Simulation summary

aqueous cleavage of the Si-N bond of Si(NH2)2(OH)-NHSiH3 (a cluster model of silicon nitride) by water (helped by NH4⁺), 3 additional explicit H₂O, etchant at 1 mol L⁻¹, associative reaction path; PBE0-D3(BJ)/SMD//B3LYP-D4 (remark: this method missed its lab check; the change with temperature is unreliable; ωB97M-V's Si-N barriers are far below those from measured etch rates); per-bond log10 TST rate (rate in s⁻¹) for 1 M etchant at T = 80 °C 5.0
neutral Si–N hydrolysis of Si(OH)3-NHSiH3 (Si3N4 cluster model) in water, extra explicit H2O: 3, medium: pure water, mechanism: associative; PBE0-D3(BJ)/SMD//B3LYP-D4 (remark: this method missed its lab check; the change with temperature is unreliable; ωB97M-V's Si-N barriers are far below those from measured etch rates); per-bond log10 TST rate (rate in s⁻¹) in water alone at T = 80 °C -1.0; per-bond log10 TST rate (rate in s⁻¹) in water alone at T = 160 °C -0.2
reaction of HF with Zr(OH)3–OZr(OH)3 (model compound for ZrO2) that cleaves the Zr–O linkage in aqueous solution, extra explicit waters: 3, etchant: 1 M, path: new group binds to the metal first; LC-ωPBE-D3(BJ)/SMD//B3LYP-D4 (remark: this method missed its lab check; the change with temperature is unreliable; the metal has fewer neighbors than in many solids, so may react far more easily than its film; the metal may hold too few waters; ωB97M-V's barriers on metals are below measured ones; forms with a further bridge, which can be much lower, were left out); per-bond log10 TST rate (rate in s⁻¹) for 1 M etchant at T = 80 °C 4.6
reaction of HF with Si(OSiH3)F2–OSiH3 (model compound for SiO2) that cleaves the Si–O linkage in aqueous solution, 3 additional explicit H₂O, etchant at 1 mol L⁻¹, associative reaction path; ωB97M-V/C-PCM//B3LYP-D4 (remark: this method missed its lab check; the change with temperature is unreliable); per-bond log10 TST rate (rate in s⁻¹) for 1 M etchant at T = 80 °C 4.0
aqueous reaction in which NH3 breaks the Sn-O bond of the Sn(CH3)(OH)2-OSn(OH)2CH3 cluster (a model for a tin-oxo metal oxide resist), extra explicit waters: 3, etchant: 1 M, path: new group binds to the metal first; PBE0-D3(BJ)/SMD//B3LYP-D4 (remark: this method missed its lab check; the change with temperature is unreliable; the metal has fewer neighbors than in many solids, so may react far more easily than its film; the metal may hold too few waters; ωB97M-V's barriers on metals are below measured ones; forms with a further bridge, which can be much lower, were left out); per-bond log10 TST rate (rate in s⁻¹) for 1 M etchant at T = 80 °C 8.7
Si-Si scission by F⁻(aq) (Si model cluster: Si(OH)F2-SiH3), 3 additional explicit H₂O, etchant at 1 mol L⁻¹, associative reaction path; LC-ωPBE-D3(BJ)/SMD//B3LYP-D4 (remark: this method missed its lab check; the change with temperature is unreliable); per-bond log10 TST rate (rate in s⁻¹) for 1 M etchant at T = 80 °C -1.7
the aqueous cleavage of the Si-O bond of SiH2(OH)-OSiH3 (a cluster model of hydrogen silsesquioxane) by water, 3 further explicit waters, in pure water, associative path; LC-ωPBE-D3(BJ)/SMD//B3LYP-D4 (remark: this method missed its lab check; the change with temperature is unreliable); per-bond log10 TST rate (rate in s⁻¹) in water alone at T = 80 °C -1.2; per-bond log10 TST rate (rate in s⁻¹) in water alone at T = 160 °C -0.3
Si–O bond cleavage in Si(OH)3-OSi(OH)3 (a cluster model of SiO2) by HF2⁻ in aqueous solution, 2 additional explicit H₂O, etchant at 1 mol L⁻¹, associative reaction path; PBE0-D3(BJ)/SMD//B3LYP-D4 (remark: this method missed its lab check; the change with temperature is unreliable); per-bond log10 TST rate (rate in s⁻¹) for 1 M etchant at T = 80 °C 5.3
attack of H3PO4(aq) that breaks the Si–N bond of SiH(OH)2-NHSiH3 (a cluster representing silicon nitride), 3 additional explicit H₂O, etchant at 1 mol L⁻¹, associative reaction path; LC-ωPBE-D3(BJ)/SMD//B3LYP-D4 (remark: this method missed its lab check; the change with temperature is unreliable; ωB97M-V's Si-N barriers are far below those from measured etch rates); per-bond log10 TST rate (rate in s⁻¹) for 1 M etchant at T = 80 °C 5.0; per-bond log10 TST rate (rate in s⁻¹) for 1 M etchant at T = 160 °C 4.4
aqueous cleavage of the Si-Si bond of Si(OH)-Si under the dimer of a nine-atom cage cut from Si(100) and capped with H (a cluster model of silicon) by HF, 3 additional explicit H₂O, etchant at 1 mol L⁻¹, associative reaction path; ωB97M-V/C-PCM//B3LYP-D4 (remark: this method missed its lab check; the change with temperature is unreliable); per-bond log10 TST rate (rate in s⁻¹) for 1 M etchant at T = 80 °C -1.3
aqueous acid attack by H3O⁺ on cluster-modeled SiO2 (Si(OSiH3)2F-OSiH3) with hydrolytic Si-O bond rupture, 3 additional explicit H₂O, etchant at 1 mol L⁻¹, associative reaction path; DLPNO-CCSD(T)/CBS//B3LYP-D4 plus ωB97M-V/SMD solvation (remark: this method missed its lab check; the change with temperature is unreliable; probably too high, as the hydronium must stay beside the bond); per-bond log10 TST rate (rate in s⁻¹) for 1 M etchant at T = 80 °C -5.5; per-bond log10 TST rate (rate in s⁻¹) for 1 M etchant at T = 160 °C -3.9
the aqueous cleavage of the B-F bond of [B(OH)2F-F]⁻ by water (helped by HF), 3 further explicit waters, etchant at 1 mol/L, dissociative path; LC-ωPBE-D3(BJ)/SMD//B3LYP-D4 (remark: this method missed its lab check; the change with temperature is unreliable); per-bond log10 TST rate (rate in s⁻¹) for 1 M etchant at T = 80 °C 0.9
aqueous oxidation of the Si-Si bond of Si(BH3⁻)(SiH3)(OH)-SiH3 (a cluster model of silicon with boron) by peracetic acid, one-step oxidation pathway at c_etchant = 1 M, model with 3 additional explicit H₂O; LC-ωPBE-D3(BJ)/SMD//B3LYP-D4 (remark: this method missed its lab check; the change with temperature is unreliable); per-bond log10 TST rate (rate in s⁻¹) for 1 M etchant at T = 80 °C -8.1
wet-etch step in which aqueous H2O2 breaks the Si-O bond of the SiO2 cluster model Si(OSiH3)2(OH)-OSiH3 while keeping its own O-O bond, 3 additional explicit H₂O, etchant at 1 mol L⁻¹, associative reaction path; PBE0-D3(BJ)/SMD//B3LYP-D4 (remark: this method missed its lab check; the change with temperature is unreliable); per-bond log10 TST rate (rate in s⁻¹) for 1 M etchant at T = 80 °C -2.4
wet-etch step in which aqueous F⁻ breaks the Ge-Si bond of the SiGe cluster model GeH2(OH)-SiH3, 3 additional explicit H₂O, etchant at 1 mol L⁻¹, associative reaction path; DLPNO-CCSD(T)/CBS//B3LYP-D4 plus ωB97M-V/SMD solvation (remark: this method missed its lab check; the change with temperature is unreliable; ωB97M-V's barriers for Ge and SiGe are far above those from measured etch rates); per-bond log10 TST rate (rate in s⁻¹) for 1 M etchant at T = 80 °C -12.1
aqueous cleavage of the Si-Si bond of SiH(OH)-SiH2 in the ring SiH(OH)(SiH2)4 (a cluster model of amorphous silicon) by HF2⁻, 3 additional explicit H₂O, etchant at 1 mol L⁻¹, associative reaction path; LC-ωPBE-D3(BJ)/SMD//B3LYP-D4 (remark: this method missed its lab check; the change with temperature is unreliable); per-bond log10 TST rate (rate in s⁻¹) for 1 M etchant at T = 80 °C 0.8